Calculations on a Sc substitutional on Ru in B2 AlRu (1 in every 16 substituted) with DFT-PBEsol yield an electronic DOS in a window of about ±0.4 eV centered on the Fermi energy of 0.764 states/eV per atom.